formula & case & method & remark & result \\
\hline
O3 adsorbed on GaN(0001) with NH2 on 3/4 of the top Ga atoms and NH3 on the remaining 1/4 & coverage 0.95 per nm², reacted: split into O (on N) and O2 (unbound), 1 O-O bond opened & HSE06-D3//r²SCAN+rVV10 & not checked against measurements; the slab has an unscreened polarization field; other products may be lower & reactive adsorption energy E_ads vs. gas-phase adsorbate (more negative = stronger binding) -2.13 eV \\
(-111) face of bare monoclinic HfO2 & ordered monolayer of the alcohol C4H10O (R-OH → RO* + H*, R = butyl, H* on a surface anion), 2.29 molecules per nm², 1 per cell & BEEF-vdW on rev-vdW-DF2 geometries & this kind of calculation missed its lab check; such changes were mostly too negative & work function change upon coating (vacuum level shift, no band bending) -0.63 eV \\
the reaction Rh(PF3)3* → Rh(PF3)2* + PF3* on Si-terminated MnP-type RhSi(011) (axes b < a < c) & - & harmonic transition-state theory on RPBE//rev-vdW-DF2 & - & lg(k_fwd/s⁻¹) at 200 °C 3.1; lg(k_fwd/s⁻¹) at 300 °C 4.7; lg(k_fwd/s⁻¹) at 400 °C 5.8; log₁₀(k_−1/s⁻¹), reverse step, per site with θ = 1 for each reacting adsorbate, T = 300 °C 3.8 \\
alpha-cristobalite SiO2 (101) surface, single silanol coverage 4.9 /nm² & reaction O-AlMe2* + O3 → O-AlMe(CH2-OOOH)* (oxidant's insertion; following O-H* + AlMe3 → O-AlMe2* + CH4; the grafted Al is bonded to one O and one OH of the surface), 1.63 nm² cell & r²SCAN+rVV10 & - & difference in zero-point energy between the transition state and the adsorbed state -0.03 eV; ΔZPE of the transition state relative to the separated reactants 0.00 eV; ZPE contribution to the adsorption energy of the precursor state before reaction 0.03 eV; change in zero-point energy from the separated reactants to the product 0.16 eV \\
SiI2CH2CHCH2* dissociation to SiICH2CHCH2* + I* on Si-terminated IrSi(011) (cell axes ordered b < a < c) & - & rev-vdW-DF2 & not checked against measurements & reaction energy with each species adsorbed separately -0.63 eV \\
vacuum-separated Hf0.5Zr0.5O2 (100) slab containing 6 cation layers and constructed from the monoclinic structure (space group P21/c) & Hf and Zr in alternate planes, 1×2 cell, bare & HSE06 on r²SCAN+rVV10 geometries & not checked against measurements; the k-mesh can miss a band edge & mean IE of the two faces 8.25 eV; E_vac − E_CBM averaged over both faces 3.20 eV; computed band-gap energy (counting any surface states) 5.0 eV \\
clean tungsten (110) surface & (cyclopentadienyl)tris(dimethylamido)hafnium adsorbed on a full inhibitor layer of 1,2,4-triazole (bound by triazole → C2H3N3*; 2.7 per nm²), less one molecule per cell,, 1.48 nm² cell & transition-state theory on r²SCAN+rVV10 & not checked against measurements; with estimated vibrations & k_B T² d ln k_des/dT for molecular desorption at 250 °C 2.53 eV; log10 of the pre-exponential for desorption of the adsorbed molecule without reaction, in s⁻¹, at 250 °C 24.0; lg(k_des/s⁻¹), molecular desorption, T = 150 °C -6.1; lg(k_des/s⁻¹), molecular desorption, T = 250 °C -0.3; lg(k_des/s⁻¹), molecular desorption, T = 350 °C 3.6 \\
gaseous NF3 & name: nitrogen trifluoride & ωB97M-V//ωB97X-D3(BJ) & - & vertical ionisation energy (VIE) 13.50 eV \\
AlMe2(OiPr) adsorbed on hydroxylated wurtzite ZnO(10-10), with 3.0 terminal OH, 3.0 bridging OH and 3.0 H2O per nm² & coverage 0.75 per nm², intact & r²SCAN+rVV10 & - & shortest Al(adsorbate)-O(surface) bond length 1.84 Å; O-H(surf)···O hydrogen bond length (shortest, H···O) 1.48 Å; maximum change in Al–O bond length upon adsorption 0.080 Å; maximum change in Al–C bond length upon adsorption 0.046 Å; maximum change in C–O bond length upon adsorption 0.010 Å \\
the Σ19 (532)[-111] symmetric tilt grain boundary in fcc Au & - & r²SCAN & not checked against measurements & work of separation relative to the crystal's relaxed free surfaces 1.69 J/m^2; work of separation of the perfect crystal along the grain boundary planes 2.06 J/m^2 \\
gaseous Sc(OAc)3 & - & PBE0-D3(BJ) & - & distance from the central Sc to the ligand O atom 2.123 Å; partial charge on the central Sc from IAO population analysis 1.55 e; net atomic charge of the central scandium atom by Bader partitioning 2.18 e \\
gaseous ZnEtF & name: ethylfluorozinc & ωB97M-V//ωB97X-D3(BJ) & not checked against measurements; the ion is at best metastable; a dipole-bound anion wouldn't show in this basis & electron affinity (adiabatic) -0.03 eV \\